Computed values

Formula & Space group & System & Theory & Remark & Result \\
\hline
oxygen interstitial defect in amorphous In-Ga-Zn oxide of metal composition In:Ga:Zn = 2:1:3 & - & at a site where it rests at charge 0 as a peroxide ion, with O bonded to Zn at 2.14 Å, In at 2.27 Å, In at 2.34 Å, and O bonded to Zn at 2.06 Å, Zn at 2.07 Å, Ga at 2.23 Å, Fermi level at the conduction band minimum, against ½O2 & HISS & a learned potential made the glass; not checked against measurements, and a related check on crystals missed; one site in one model & formation energy (charge 0) -0.15 eV \\
lanthanum and titanium co-doped monoclinic ZrO2 (P21/c) on 12.5% and 6.25% of cation sites respectively, with 3.12% of O sites vacant for charge compensation & - & stress-free, Zr26La4Ti2O62 SQS supercell, one configuration & DFT (PBEsol) & not checked against measurements & mean optical permittivity 5.31 \\
a-SiO2 (4.1 OH/nm²) & - & C atom (in C16H41HfN4; bonded to 3 H and C; C-C 1.53 Å; one of 7 alike) of reacted Hf(NEt2)4 (turned into C16H41HfN4 (with H from the slab, on O)), θ = 0.34 nm⁻² & r2SCAN ΔSCF on r2SCAN+rVV10 geometries & not checked against measurements; one small patch, and a learned potential made the glass; the surface is metastable, as it has a lower form; other products may be lower & core-level C 1s binding-energy shift (relative to C bonded to 3 H and C in gaseous Hf(NEt2)4) 0.26 eV; initial-state part of the C 1s shift (relative to C bonded to 3 H and C in gaseous Hf(NEt2)4) 0.66 eV; final-state (screening) part of the C 1s shift (relative to C bonded to 3 H and C in gaseous Hf(NEt2)4) -0.40 eV \\
clean Si0.75Ge0.25(001)-2×1 & - & reaction AsH3(g) → AsH2* + H* (dissociative adsorption) at the two atoms of one dimer (bare Si and bare Si), 2.41 nm² cell & transition-state theory on HSE06-D3(BJ)//r2SCAN+rVV10 & r2SCAN+rVV10 missed its lab check on barriers; one random arrangement of the alloy & log10 of the rate of crossing the barrier in s⁻¹ (from the gas at 1 Torr, per free site, 800 °C) 4.6; log10 of the rate of crossing the barrier in s⁻¹ (from the gas at 1 Torr, per free site, 1000 °C) 4.3; log10 of the rate constant of crossing the barrier in s⁻¹ (from the adsorbed state, 400 °C) 7.9; log10 of the rate constant of crossing the barrier in s⁻¹ (from the adsorbed state, 600 °C) 9.0; log10 of the rate constant of crossing the barrier in s⁻¹ (from the adsorbed state, 800 °C) 9.7; log10 of the rate constant of crossing the barrier in s⁻¹ (from the adsorbed state, 1000 °C) 10.2 \\
S in place of one Cu atom 1.0 Å below the Al-terminated θ-CuAl2(001) surface & - & S relaxes off the site & RPBE on rescaled rev-vdW-DF2 geometries & the same calculation in rev-vdW-DF2 missed its lab check on pure metals & substitution energy (S taken from gaseous H2S minus H2, Cu returned to solid Cu) -0.63 eV \\
monoclinic InGaZnO4 (indium gallium zinc oxide) & P2/m & defect pair of a substitutional Si impurity at the Ga site and a substitutional N impurity at the O site, Ga and Zn ordered in rows, charge +1, C1 symmetry, local vibrational mode: the 4th highest of 4 & r2SCAN meta-GGA & its lab check passed, but had no case like this & isotope shift of the harmonic wavenumber (³⁰Si in place of ²⁸Si at the defect's Si) -6.1 cm-1; isotope shift of the harmonic wavenumber (¹⁵N in place of ¹⁴N at the defect's N) -5.8 cm-1; isotope shift of the harmonic wavenumber (¹⁸O in place of ¹⁶O at an O 1.69 Å from the defect's Si) -22.4 cm-1 \\
cubic InP (indium phosphide) & F-43m & (111)[11-2] shear test under a steady hydrostatic tensile preload of 2 GPa, otherwise free to deform, stress and strain zeroed after preloading & HSE06 on r2SCAN geometries & on a coarse k-mesh that may miss the band edges & band gap (at r2SCAN's highest stress) 0.00 eV \\
V_O containing one H in a-In2O3 & - & EF = EC, with ½O2 and ½H2 as reference states & HSE06 (relaxed in HSE06) & a learned potential made the glass; not checked against measurements & standard deviation over sites of the formation energy (charge +1) 0.31 eV \\
an N dangling bond (backed by three Ga) with added H near the interface of SiO2 on the polar faces of GaN & - & 1.1 Å into the GaN from interface 2, the N face, (000-1), of GaN against SiO2 & HSE06 hybrid DFT & one site in one model; a lower structure may be missing; not checked against measurements & passivation reaction energy (negative if exothermic) exchanging atoms with H2 molecules (Fermi level at mid-gap of GaN) -2.42 eV \\
cubic Mo & Im-3m & interstitial H paired with interstitial N, supercell: 108 sites, separation: 2.50 Å, shared host neighbors: 2, Mo neighbors: 4 for H, 6 for N & RPBE on rescaled r2SCAN geometries & not checked against measurements; the interaction reaches far, so further shells and periodic images may matter & binding energy (positive if they attract) 0.006 eV \\
otherwise hydrogen-terminated Si(001) 2x1 surface with rebonded SB-type steps & - & reaction GeH3SiH3(g) → GeH3* + SiH3* (dissociative adsorption) at two neighbouring rebonded atoms at a step's foot (bare Si and bare Si), 4.73 nm² supercell & transition-state theory on RPBE//r2SCAN+rVV10 & r2SCAN+rVV10 missed its lab check on barriers & log10 of the rate of crossing the barrier in s⁻¹ (from the gas at 1 Torr, per free site, 400 °C) -1.7; log10 of the rate of crossing the barrier in s⁻¹ (from the gas at 1 Torr, per free site, 600 °C) -0.9; log10 of the rate of crossing the barrier in s⁻¹ (from the gas at 1 Torr, per free site, 800 °C) -0.5; log10 of the rate of crossing the barrier in s⁻¹ (from the gas at 1 Torr, per free site, 1000 °C) -0.1 \\
SnO2 (P42/mnm) doped on the Sn site at an atomic ratio Sb/(Sb+Sn) of 4.17% (1.1×10²¹ cm⁻³) & - & periodically repeated neutral dopants, lattice constants fixed at the undoped r2SCAN values, no SOC & TASK on r2SCAN geometries & not checked against measurements & Fermi level above the conduction band edge (undoped host with as many electrons in rigid bands) 1.210 eV; density of states at the Fermi level (undoped host with as many electrons in rigid bands) 1.8e+21 per eV per cm³ \\
theta-TaN & P-6m2 & substitutional Si impurity at the N site & DFT (PBEsol) & not checked against measurements & relaxation volume 11.8 Å³; slope of the formation energy with tensile biaxial strain in the (001) plane -410 meV/%; slope of the formation energy with tensile strain under uniaxial stress along [100] -145 meV/% \\
Se on N's site in free-standing monolayer h-BN & - & - & rev-vdW-DF2 & the conduction band edge is a weakly bound state; such values missed their lab check & transition level below conduction band (+1/0) 2.16 eV; transition level below conduction band (0/-1) 0.72 eV \\
zincblende AlAs & F-43m & substitutional Au impurity at the Al site & HSE06 hybrid DFT & - & zero phonon line (electron capture at charge 0) 1.28 eV; relaxation energy (electron capture at charge 0) 0.18 eV; mean phonon energy (electron capture at charge 0) 33 meV; lower bound on the Huang Rhys factor (electron capture at charge 0) 5.4; classical barrier to nonradiative capture (electron capture at charge 0) 1.68 eV; emission peak if radiative (electron capture at charge 0) 1.10 eV \\
C dopant on the N sublattice at the (10-10)-plane 180° domain wall in wurtzite AlN & - & zigzag wall with the IDB* structure, biaxial strain ⊥ c = -2%, q = -1, wall area 92 Å²/defect, wall planarity enforced during motion & r2SCAN on r2SCAN+rVV10 geometries & not checked against measurements; uncorrected for its images' field, which can attract the wall & barrier for the wall to step through the defect (easier direction) 3.561 eV; barrier for the wall to step through the defect (harder direction) 3.733 eV; highest overall climb for the wall to pass the defect (easier direction) 3.872 eV; highest overall climb for the wall to pass the defect (harder direction) 3.892 eV \\
a shorted capacitor of wurtzite Al0.67Sc0.33N (0001) between Pt(111) electrodes & - & 8 cation planes thick, ordered alloy with zigzag chains of the rarer cation, fcc Pt strained to fit the film, abrupt single-domain model, with Al in place of all the outermost cations at its top interface, at the top electrode & spin-polarized r2SCAN+rVV10 on geometries relaxed without spin & the same calculation in r2SCAN+rVV10 missed its lab check; includes any change in the interface's bonding & change in the electron barrier on polarization switching (pointing away from the electrode minus toward it) 0.04 eV \\
tin-doped ZrO2 in the polar Pca2_1 phase, Sn on 6.25% of cation sites & - & stress-free, Zr30Sn2O64 SQS supercell, one configuration & DFT-LDA & not checked against measurements & Hill bulk modulus 215 GPa; Hill shear modulus 108 GPa \\
S substituting for one Si atom at a depth of 0.6 Å in Si-terminated C54 TiSi2(111) & - & crystal axes a, b, c in order of increasing length & rev-vdW-DF2 & the clean surface is partly reconstructed & height of S above the clean surface's top atoms -0.31 Å; displacement of S from the lattice site 0.47 Å; distance from S to the nearest Ti 2.35 Å; distance from S to the nearest Si 2.84 Å; Bader charge of S -1.02 e; largest displacement of a host atom 0.25 Å \\
unsupported 5-cation-layer ZrO2 (100) slab cleaved from the monoclinic P21/c phase & - & clean surface & r2SCAN+rVV10 & not checked against measurements & effective coordination number in cation layer 1 (counted from the face with the higher vacuum level) 5.2; effective coordination number in cation layer 2 (counted from the face with the higher vacuum level) 6.7; effective coordination number in cation layer 3 (counted from the face with the higher vacuum level) 6.8; effective coordination number in cation layer 4 (counted from the face with the higher vacuum level) 6.8; effective coordination number in cation layer 5 (counted from the face with the higher vacuum level) 4.7 \\
ScBr2(a) → ScBr(a) + Br(a) on Al3Sc(111)-Al/Sc & - & - & harmonic transition-state theory on optB88-vdW//rev-vdW-DF2 & the same calculation in rev-vdW-DF2 missed its lab check on barriers & log10 of the forward rate constant in s⁻¹ (200 °C) 2.6; log10 of the forward rate constant in s⁻¹ (300 °C) 4.3; log10 of the forward rate constant in s⁻¹ (400 °C) 5.5; log10 of the backward rate constant in s⁻¹ (300 °C, per site at unit coverages) 11.8 \\
LaF3(0001) & - & ligand transfer F* + Si(CH3)4 → CH3* + SiF(CH3)3, which hands CH3 to a top La atom (originally bonded to 9 F), 1.33 nm² cell & r2SCAN+rVV10 & not checked against measurements & adsorption energy before reaction (negative if bound) -0.53 eV \\
gaseous AlBr3(NCMe) & - & NCMe: acetonitrile & PBE0-D3(BJ) & - & dipole moment 9.81 D; HOMO energy -7.55 eV; computed HOMO-LUMO gap 6.01 eV; zero-point energy 133.7 kJ/mol; standard entropy at 298 K 444 J/(mol K); harmonic wavenumber of the strongest infrared band 468 cm-1 \\
gas-phase dissociative ionization e⁻ + GaEtCl → GaEt + Cl⁺ + 2 e⁻ & - & - & B2GP-PLYP-D3(BJ)//ωB97X-D3(BJ) & not checked against measurements & thermochemical threshold energy at 0 K 15.91 eV \\